We ran r2SCAN on BaNi2Sb2 in P21/m and found that its ħω_p is 3.74 eV, its RMS Fermi velocity is 4.19 ×10⁵ m/s, its λ × ρ_0 is 15.6 ×10⁻¹⁶ Ω m², its smallest intraband plasma frequency is 2.00 eV, its ω_p,max is 4.41 eV and its electrical resistivity times electron mean free path (ρ·λ) for transport along the best axis is 11.6 ×10⁻¹⁶ Ω m².
We ran r2SCAN on BaAg2Zn in R-3m and found that its ħω_p is 5.00 eV, its RMS Fermi velocity is 7.14 ×10⁵ m/s, its λ × ρ_0 is 15.7 ×10⁻¹⁶ Ω m², its smallest intraband plasma frequency is 3.04 eV, its ω_p,max is 5.73 eV and its electrical resistivity times electron mean free path (ρ·λ) for transport along the best axis is 12.7 ×10⁻¹⁶ Ω m².